First-principles data

compound; symmetry; case; functional; remark; result
orthorhombic RhSi; No. 62; I bound to the Si vacancy, iodine with 6 Rh and 4 Si in its coordination shell; r2SCAN+rVV10 on rescaled r2SCAN geometries; "not checked against measurements; the lowest interstitial has a host atom off its site, which may take a high barrier to reach; the small cell strains the interstitial, raising its energy"; "binding energy of interstitial I to the vacancy (positive if they attract, without zero-point energy) 5.48 eV; binding energy of interstitial I to the vacancy (positive if they attract, with zero-point energy from r2SCAN) 5.48 eV"
ferroelectric orthorhombic (Pca2_1) Hf0.5Zr0.5O2(111) sandwiched between short-circuited Ir(111) electrodes; -; 6 cation planes thick, ordered alloy, fcc Ir strained to fit the film, abrupt single-domain model, polarization counted from cubic fluorite, with 1/2 O removed and 1/2 N added for each outermost cation at its top interface, at the bottom electrode; PBEsol with a finer k-mesh on r2SCAN+rVV10 geometries; "the same calculation in r2SCAN+rVV10 missed its lab check; includes any change in the interface's bonding"; change in the electron barrier on polarization switching (pointing away from the electrode minus toward it) -0.17 eV
SiO2 on the polar faces of Al0.25Ga0.75N; -; "Al atom (bonded to 4 N at 1.80 to 1.91 Å; 1.8 Å from the defect's centre; 1.4 Å into the Al0.25Ga0.75N from the interface at the N face (000-1) of Al0.25Ga0.75N) at an N dangling bond (backed by two Al and one Ga) (charge -1; 1.1 Å into the Al0.25Ga0.75N from the interface at the N face (000-1) of Al0.25Ga0.75N) in a stack"; HSE06 ΔSCF; "atoms' shifts narrowly missed their lab check; one small model of the interface; the frozen core made Al's shifts 12% off in test molecules"; core-level Al 2p binding-energy shift (relative to the mean line inside the Al0.25Ga0.75N without the defect) -1.09 eV
bare Ta(110) surface; -; ordered monolayer of the alkyne C20H38 (R-C≡CH → RCC* + ½ H2, R = octadecyl), Γ = 5.21 molecules nm⁻², 2/cell; BEEF-vdW on rev-vdW-DF2 geometries; "this kind of calculation missed its lab check; such changes were mostly too negative"; change in work function on coating -0.84 eV